First-principles data

Q: What does PBEsol on HSE06 geometries give for the W_Hf–Sr_Hf complex in monoclinic HfO2 (charge +1, spin 1/2, about C1 symmetry, nucleus: O with 2 Hf at 2.03 to 2.08 Å, 1 O at 2.07 Å and 1 Sr at 2.37 Å, with the most spin) (remark: this charge is never the stable one)?
A: The isotropic ¹⁷O hyperfine coupling a is -38.4 MHz, the axial ¹⁷O hyperfine coupling b (A∥ = a + 2b) is -73.7 MHz, the quadrupole coupling eQVzz/h of ¹⁷O is -6.72 MHz and the net spin on the atom (in its Voronoi cell) is 0.464 electrons.

Task: estimate the PBEsol on HSE06 geometries result for F on O's site next to La on Zr's site in monoclinic ZrO2 [P21/c] (charge +1, spin 1/2, on the O site with 3 Zr at a mean 2.09 Å, about C1 symmetry, nucleus: O with 3 Zr at 2.15 to 2.25 Å and 1 La at 2.40 Å, 4.48 Å from the atom with the most spin) (remark: a lower, rearranged state exists).
Answer: isotropic ¹⁷O hyperfine coupling a -2.91 MHz, axial ¹⁷O hyperfine coupling b (A∥ = a + 2b) -3.99 MHz, quadrupole coupling eQVzz/h of ¹⁷O 0.72 MHz and net spin on the atom (in its Voronoi cell) 0.025 electrons

Q: What does PBEsol on HSE06 geometries give for a Pt_Ge center in rutile GeO2 [P4_2/mnm] (charge +1, spin 1/2, about D2h symmetry, nucleus: O with 2 Ge at 1.88 to 1.93 Å and 1 Pt at 1.95 Å, 1.95 Å from the atom with the most spin, mean of 4 alike)?
A: The isotropic ¹⁷O hyperfine coupling a is -3.28 MHz, the axial ¹⁷O hyperfine coupling b (A∥ = a + 2b) is -10.8 MHz, the quadrupole coupling eQVzz/h of ¹⁷O is 8.20 MHz and the net spin on the atom (in its Voronoi cell) is 0.065 electrons.

Q: What does DFT-HSE06 give for the La_Zr–Ga_Hf complex in HfZrO4 [Pc] (polar orthorhombic phase, Hf and Zr in alternate (001) planes, charge -1, spin 1/2, about C1 symmetry, nucleus: O with 1 Ga at 1.93 Å, 1 Zr at 2.10 Å, 1 O at 2.13 Å and 1 La at 2.43 Å, 2.13 Å from the atom with the most spin) (remark: this charge is never the stable one)?
A: The isotropic ¹⁷O hyperfine coupling a is -59.4 MHz, the axial ¹⁷O hyperfine coupling b (A∥ = a + 2b) is -72.1 MHz, the net spin on the atom (in its Voronoi cell) is 0.444 electrons, the net s spin on the atom (in its PAW sphere) is 0.010 electrons and the net p spin on the atom (in its PAW sphere) is 0.382 electrons.

Q: What does r2SCAN on HSE06 geometries give for the N_O–Al_Mg complex in MgO (charge +1, spin 1/2, about C2v symmetry, nucleus: O with 1 Al at 1.99 Å and 5 Mg at 2.10 to 2.24 Å, 2.81 Å from the atom with the most spin, mean of 4 alike) (remark: in a test radical the isotropic part was over 25% off the all-electron value)?
A: The isotropic ¹⁷O hyperfine coupling a is -2.21 MHz and the axial ¹⁷O hyperfine coupling b (A∥ = a + 2b) is -2.90 MHz.

Task: estimate the PBEsol on HSE06 geometries result for the Na_Zn–N_O complex in ZnO (charge -1, spin 1/2, about C3v symmetry, nucleus: O with 4 Zn at 1.96 to 2.01 Å, 3.01 Å from the atom with the most spin, mean of 3 alike).
Answer: isotropic ¹⁷O hyperfine coupling a -12.1 MHz, axial ¹⁷O hyperfine coupling b (A∥ = a + 2b) -5.80 MHz, quadrupole coupling eQVzz/h of ¹⁷O 0.33 MHz and net spin on the atom (in its Voronoi cell) 0.034 electrons

Task: estimate the DD-PBE0 on HSE06 geometries result for the Zn_Al–Y_Al complex in corundum (Al2O3) (charge +2, spin 3/2, about C1 symmetry, nucleus: O with 3 Al at 1.87 to 2.01 Å, 4.75 Å from the atom with the most spin) (remark: the ground state is unsure).
Answer: isotropic ¹⁷O hyperfine coupling a -16.9 MHz, axial ¹⁷O hyperfine coupling b (A∥ = a + 2b) -38.2 MHz, quadrupole coupling eQVzz/h of ¹⁷O -12.5 MHz and net spin on the atom (in its Voronoi cell) 0.721 electrons

Task: estimate the r2SCAN on HSE06 geometries result for the H_i–Al_Si complex in zircon (ZrSiO4) (charge -1, spin 1/2, about C1 symmetry, nucleus: O with 1 H at 0.98 Å, 1 Al at 1.78 Å and 2 Zr at 2.25 to 2.35 Å, 2.25 Å from the atom with the most spin) (remark: this charge is never the stable one; in a test radical the isotropic part was over 25% off the all-electron value).
Answer: isotropic ¹⁷O hyperfine coupling a -0.43 MHz and axial ¹⁷O hyperfine coupling b (A∥ = a + 2b) -1.10 MHz

Task: estimate the DD-PBE0 on HSE06 geometries result for the N_O–Hf_Si complex in alpha-quartz SiO2 [P3_221] (charge +1, spin 1, about C1 symmetry, nucleus: O with 1 Si at 1.61 Å and 1 Hf at 1.88 Å, 2.86 Å from the atom with the most spin).
Answer: isotropic ¹⁷O hyperfine coupling a -2.01 MHz, axial ¹⁷O hyperfine coupling b (A∥ = a + 2b) -1.38 MHz, quadrupole coupling eQVzz/h of ¹⁷O -2.77 MHz and net spin on the atom (in its Voronoi cell) 0.013 electrons

Task: estimate the PBEsol on HSE06 geometries result for the Sr_La–Si_La complex in hexagonal La2O3 (charge +1, spin 1/2, about C1 symmetry, nucleus: O with 4 La at 2.37 to 2.45 Å, 2.88 Å from the atom with the most spin) (remark: a lower, rearranged state exists).
Answer: isotropic ¹⁷O hyperfine coupling a -4.13 MHz, axial ¹⁷O hyperfine coupling b (A∥ = a + 2b) -11.5 MHz, quadrupole coupling eQVzz/h of ¹⁷O -1.49 MHz and net spin on the atom (in its Voronoi cell) 0.074 electrons

Task: estimate the DD-PBE0 on HSE06 geometries result for the V_N–O_N complex in GaN (charge +1, spin 1/2, about Cs symmetry, nucleus: O with 4 Ga at 1.97 to 2.10 Å, part of the defect, 2.1 Å from the atom with the most spin).
Answer: isotropic ¹⁷O hyperfine coupling a -108 MHz, axial ¹⁷O hyperfine coupling b (A∥ = a + 2b) -8.63 MHz, quadrupole coupling eQVzz/h of ¹⁷O 1.25 MHz and net spin on the atom (in its Voronoi cell) 0.071 electrons

Task: estimate the DD-PBE0 on HSE06 geometries result for a Ru_Ti center in antiferrodistortive SrTiO3 (charge -1, spin 1/2, about C4h symmetry, nucleus: O with 1 Ti at 1.89 Å, 1 Ru at 2.00 Å and 3 Sr at 2.68 to 2.85 Å, 2.0 Å from the atom with the most spin, mean of 4 alike) (remark: some of the distortion may be the host's own).
Answer: isotropic ¹⁷O hyperfine coupling a -0.64 MHz, axial ¹⁷O hyperfine coupling b (A∥ = a + 2b) -7.20 MHz, quadrupole coupling eQVzz/h of ¹⁷O -3.07 MHz and net spin on the atom (in its Voronoi cell) 0.051 electrons

Q: What does r2SCAN on HSE06 geometries give for the N_O–Al_Y complex in C-type Y2O3 (charge 0, spin 1/2, on the Y site with 6 O at a mean 2.28 Å, about C1 symmetry, nucleus: O with 3 Y at 2.17 to 2.20 Å, 2.83 Å from the atom with the most spin) (remark: in a test radical the isotropic part was over 25% off the all-electron value)?
A: The isotropic ¹⁷O hyperfine coupling a is -15.4 MHz and the axial ¹⁷O hyperfine coupling b (A∥ = a + 2b) is -8.91 MHz.

Task: estimate the r2SCAN on HSE06 geometries result for the Sb_Sn–N_O complex in tetragonal rutile SnO2 (charge +1, spin 1/2, about Cs symmetry, nucleus: O with 1 Sb at 2.00 Å and 2 Sn at 2.12 Å, 2.85 Å from the atom with the most spin, mean of 2 alike) (remark: in a test radical the isotropic part was over 25% off the all-electron value).
Answer: isotropic ¹⁷O hyperfine coupling a -3.69 MHz and axial ¹⁷O hyperfine coupling b (A∥ = a + 2b) -3.93 MHz

Q: What does r2SCAN on HSE06 geometries give for Mg on In's site next to Ti on In's site in bixbyite In2O3 [Ia-3] (charge +1, spin 1/2, on the In site with 6 O at a mean 2.18 Å and the In site with 6 O at a mean 2.19 Å, about C1 symmetry, nucleus: O with 1 Ti at 1.93 Å and 3 In at 2.32 to 2.48 Å, 2.25 Å from the atom with the most spin) (remark: a lower, rearranged state exists; in a test radical the isotropic part was over 25% off the all-electron value)?
A: The isotropic ¹⁷O hyperfine coupling a is -62.3 MHz and the axial ¹⁷O hyperfine coupling b (A∥ = a + 2b) is -51.1 MHz.

Task: estimate the DD-PBE0 on HSE06 geometries result for the Li_Ga–Hf_Ga complex in β-Ga2O3 (charge 0, spin 1/2, on the Ga site with 6 O at a mean 2.00 Å and the Ga site with 6 O at a mean 2.00 Å, about C1 symmetry, nucleus: O with 3 Ga at 1.84 to 1.96 Å, 2.99 Å from the atom with the most spin).
Answer: isotropic ¹⁷O hyperfine coupling a -5.82 MHz, axial ¹⁷O hyperfine coupling b (A∥ = a + 2b) -4.54 MHz, quadrupole coupling eQVzz/h of ¹⁷O 4.71 MHz and net spin on the atom (in its Voronoi cell) 0.023 electrons